DFT results

According to r2SCAN with spin–orbit coupling, VCrCo (space group P4/nmm) has a MAE/V of -1.11 MJ/m³ and a MCA energy of -0.084 meV per magnetic atom. According to r2SCAN meta-GGA, CsRu2O8 (space group R-3m) has a Cs 5p electron count per atom (filled states) of 6.0, a normalized first moment of the occupied Cs 5p projected density of states about EF of -7.52 eV, a Ru 4d electron count per atom (filled states) of 5.1, a normalized first moment of the occupied Ru 4d projected density of states about EF of -7.34 eV, an O 2p electron count per atom (filled states) of 4.6 and a normalized first moment of the occupied O 2p projected density of states about EF of -4.40 eV. According to r2SCAN meta-GGA, KEuP4O12 (space group P2_1) has an elastic stiffness constant C11 of 95.0 GPa, an elastic stiffness constant C12 of 16.8 GPa, an elastic stiffness constant C13 of 36.5 GPa, an elastic stiffness constant C22 of 90.8 GPa, an elastic stiffness constant C23 of 30.4 GPa and an elastic stiffness constant C33 of 106 GPa. At the r2SCAN+rVV10 level, AgGaAt4 (space group I-4) shows an electric field gradient Vzz at Ag of 1.14 ×10²¹ V/m², an Ag quadrupolar asymmetry parameter ηQ of 0.00, an electric field gradient Vzz at Ga of 0.86 ×10²¹ V/m², a Ga quadrupolar asymmetry parameter ηQ of 0.00, a magnitude of CQ(Ga) of 3.57 MHz and a highest Ga NQR frequency of 1.78 MHz.